3-hexyne adsorbed on α-cristobalite SiO2(101) with 2.4 OSiMe3 and 2.4 OH per nm², intact molecule, surface coverage 0.61 nm^-2 by r2SCAN+rVV10 (remark: distant slab atoms move, so it may depend on the cell's size; one of several forms of this termination; at best metastable, as a reacted form is lower in r2SCAN+rVV10) → deformation energy of the surface 0.24 eV, deformation energy of the adsorbate 0.01 eV, interaction energy of the deformed adsorbate and surface -0.99 eV, nonlocal dispersion term of the adsorption energy -0.54 eV
Si2Cl6/Si(100)-(2×1)-F (one F bonded to each dimer atom), intact molecule, surface coverage 0.85 nm^-2 by r2SCAN+rVV10 → deformation energy of the surface 0.03 eV, deformation energy of the adsorbate 0.09 eV, interaction energy of the deformed adsorbate and surface -0.63 eV, nonlocal dispersion term of the adsorption energy -0.43 eV
GaMe3 adsorbed on Ru(0001), with a quarter layer of O in hcp hollows (2×2), coverage 0.99 per nm², intact by r2SCAN+rVV10 (remark: at best metastable, as a reacted form is lower in r2SCAN+rVV10) → deformation energy of the surface 0.07 eV, deformation energy of the adsorbate 0.26 eV, interaction energy of the deformed adsorbate and surface -1.60 eV, nonlocal dispersion term of the adsorption energy -0.52 eV
HfCp2Me2 adsorbed on 4H-SiC(0001), with one OH on each top Si atom, intact molecule, surface coverage 1.02 nm^-2 by r2SCAN+rVV10 (remark: an idealized termination) → deformation energy of the surface 0.02 eV, deformation energy of the adsorbate 0.01 eV, interaction energy of the deformed adsorbate and surface -0.66 eV, nonlocal dispersion term of the adsorption energy -0.49 eV
AlMe2Cl on the (110) face of bare InAs, intact molecule, surface coverage 0.64 nm^-2 by r2SCAN+rVV10 → deformation energy of the surface 0.28 eV, deformation energy of the adsorbate 0.71 eV, interaction energy of the deformed adsorbate and surface -2.63 eV, nonlocal dispersion term of the adsorption energy -0.34 eV
ZnMe2 adsorbed on amorphous Al2O3 with 7.2 OH per nm², intact molecule, surface coverage 0.90 nm^-2 by r2SCAN+rVV10 (remark: one small patch, and a learned potential made the glass; the surface is metastable, as it has a lower form) → deformation energy of the surface 0.15 eV, deformation energy of the adsorbate 0.11 eV, interaction energy of the deformed adsorbate and surface -1.17 eV, nonlocal dispersion term of the adsorption energy -0.35 eV
AlMe3 adsorbed on bare Ag(111), intact molecule, surface coverage 0.87 nm^-2 by r2SCAN+rVV10 → deformation energy of the surface 0.01 eV, deformation energy of the adsorbate 0.35 eV, interaction energy of the deformed adsorbate and surface -1.27 eV, nonlocal dispersion term of the adsorption energy -0.47 eV
SiCl4/a-InGaZnO4 with 6.9 surface OH groups per nm², intact molecule, surface coverage 0.86 nm^-2 by r2SCAN+rVV10 (remark: one small patch, and a learned potential made the glass; the surface is metastable, as it has a lower form; at best metastable, as a reacted form is lower in r2SCAN+rVV10) → deformation energy of the surface 2.29 eV, deformation energy of the adsorbate 3.81 eV, interaction energy of the deformed adsorbate and surface -7.36 eV, nonlocal dispersion term of the adsorption energy -0.64 eV, zero-point energy change on adsorption 0.02 eV, highest harmonic wavenumber of the adsorbate 666 cm-1
HfCp(NMe2)3 adsorbed on hydroxylated anatase TiO2(001), with 4.7 terminal OH per nm², coverage 0.78 per nm², intact by r2SCAN+rVV10 (remark: the real surface's reconstruction is left out; at best metastable, as a reacted form is lower in r2SCAN+rVV10) → deformation energy of the surface 0.95 eV, deformation energy of the adsorbate 0.91 eV, interaction energy of the deformed adsorbate and surface -2.84 eV, nonlocal dispersion term of the adsorption energy -0.84 eV
NH2 adsorbed on the bare (111) facet of Pt, intact molecule, surface coverage 0.94 nm^-2 by r2SCAN+rVV10 (remark: the program warned about an electronic state) → deformation energy of the surface 0.27 eV, deformation energy of the adsorbate 0.04 eV, interaction energy of the deformed adsorbate and surface -3.00 eV, nonlocal dispersion term of the adsorption energy -0.18 eV, zero-point energy change on adsorption 0.22 eV, highest harmonic wavenumber of the adsorbate 3540 cm-1
SiMe4 adsorbed on Ir(111), with a quarter layer of O in fcc hollows (2×2), intact molecule, surface coverage 0.98 nm^-2 by r2SCAN+rVV10 → deformation energy of the surface 0.05 eV, deformation energy of the adsorbate 0.16 eV, interaction energy of the deformed adsorbate and surface -0.97 eV, nonlocal dispersion term of the adsorption energy -0.49 eV
HNEtMe adsorbed on bare CoSi2(111), ending in a Si-Co-Si trilayer, coverage 0.91 per nm², intact by r2SCAN+rVV10 → deformation energy of the surface 0.06 eV, deformation energy of the adsorbate 0.17 eV, interaction energy of the deformed adsorbate and surface -1.80 eV, nonlocal dispersion term of the adsorption energy -0.37 eV
SiH4 on Si0.5Ge0.5(100)-(2×1):H, one H on every dimer atom, intact molecule, surface coverage 0.82 nm^-2 by r2SCAN+rVV10 (remark: one random arrangement of the alloy) → deformation energy of the surface 0.00 eV, deformation energy of the adsorbate 0.00 eV, interaction energy of the deformed adsorbate and surface -0.20 eV, nonlocal dispersion term of the adsorption energy -0.14 eV, zero-point energy change on adsorption 0.03 eV, highest harmonic wavenumber of the adsorbate 2238 cm-1
SF6 + chlorinated monoclinic HfO2(-111) system with 2.3 terminal and 6.9 bridging Cl per nm², intact molecule, surface coverage 0.76 nm^-2 by r2SCAN+rVV10 → deformation energy of the surface 0.00 eV, deformation energy of the adsorbate 0.00 eV, interaction energy of the deformed adsorbate and surface -0.27 eV, nonlocal dispersion term of the adsorption energy -0.21 eV
N/m-ZrO2(-111) (bare surface), coverage of 0.75 × 10¹⁴ cm⁻² by r2SCAN+rVV10 (remark: a bond of the surface opens) → deformation energy of the surface 3.49 eV, interaction energy of the deformed adsorbate and surface -5.56 eV, nonlocal dispersion term of the adsorption energy -0.09 eV, zero-point energy change on adsorption 0.11 eV, highest harmonic wavenumber of the adsorbate 1318 cm-1
NMe3 adsorbed on Mo(110), with half a layer of O in threefold hollows (2×1), coverage 0.89 per nm², intact by r2SCAN+rVV10 → deformation energy of the surface 0.21 eV, deformation energy of the adsorbate 0.06 eV, interaction energy of the deformed adsorbate and surface -1.34 eV, nonlocal dispersion term of the adsorption energy -0.46 eV
dicobalt hexacarbonyl tert-butylacetylene adsorbed on bare Rh(111), intact molecule, surface coverage 1.01 nm^-2 by r2SCAN+rVV10 (remark: at best metastable, as a reacted form is lower in r2SCAN+rVV10) → deformation energy of the surface 0.55 eV, deformation energy of the adsorbate 3.74 eV, interaction energy of the deformed adsorbate and surface -9.27 eV, nonlocal dispersion term of the adsorption energy -1.56 eV
CoCp(CO)2 adsorbed on β-Si3N4(0001) with 6.0 F and 6.0 NH per nm², intact molecule, surface coverage 0.67 nm^-2 by r2SCAN+rVV10 → deformation energy of the surface 0.02 eV, deformation energy of the adsorbate 0.00 eV, interaction energy of the deformed adsorbate and surface -0.68 eV, nonlocal dispersion term of the adsorption energy -0.40 eV
pyridine adsorbed on a free sheet of graphene, intact molecule, surface coverage 0.77 nm^-2 by r2SCAN+rVV10 → deformation energy of the surface 0.00 eV, deformation energy of the adsorbate 0.00 eV, interaction energy of the deformed adsorbate and surface -0.44 eV, nonlocal dispersion term of the adsorption energy -0.28 eV
Si2Cl6 on the unpassivated (111) face of bixbyite-phase In2O3, intact molecule, surface coverage 0.56 nm^-2 by r2SCAN+rVV10 (remark: at best metastable, as a reacted form is lower in r2SCAN+rVV10) → deformation energy of the surface 0.03 eV, deformation energy of the adsorbate 0.15 eV, interaction energy of the deformed adsorbate and surface -1.22 eV, nonlocal dispersion term of the adsorption energy -0.61 eV
ZnEt2 adsorbed on bare wurtzite ZnO(10-10), intact molecule, surface coverage 0.54 nm^-2 by r2SCAN+rVV10 (remark: at best metastable, as a reacted form is lower in r2SCAN+rVV10) → deformation energy of the surface 0.58 eV, deformation energy of the adsorbate 1.29 eV, interaction energy of the deformed adsorbate and surface -3.65 eV, nonlocal dispersion term of the adsorption energy -0.47 eV
EtCOOH adsorbed on bare RuAl(110), intact molecule, surface coverage 1.00 nm^-2 by r2SCAN+rVV10 → deformation energy of the surface 0.19 eV, deformation energy of the adsorbate 2.62 eV, interaction energy of the deformed adsorbate and surface -3.92 eV, nonlocal dispersion term of the adsorption energy -0.44 eV
BCl3 adsorbed on single-layer MoS2 without a substrate, intact molecule, surface coverage 0.72 nm^-2 by r2SCAN+rVV10 → deformation energy of the surface 0.00 eV, deformation energy of the adsorbate 0.00 eV, interaction energy of the deformed adsorbate and surface -0.36 eV, nonlocal dispersion term of the adsorption energy -0.27 eV, zero-point energy change on adsorption 0.01 eV, highest harmonic wavenumber of the adsorbate 941 cm-1
trisilylamine adsorbed on fluorinated β-Ga2O3(010), with 2.9 terminal F and 8.7 bridging F per nm², intact molecule, surface coverage 0.73 nm^-2 by r2SCAN+rVV10 (remark: the surface is metastable, as it has a lower form; at best metastable, as a reacted form is lower in r2SCAN+rVV10) → deformation energy of the surface 0.29 eV, deformation energy of the adsorbate 0.20 eV, interaction energy of the deformed adsorbate and surface -1.80 eV, nonlocal dispersion term of the adsorption energy -0.44 eV